With r2SCAN+rVV10, we obtain for Pt$_2$Te$_5$Y$_2$ [#166] a magnetic moment of 0.0 μB per atom.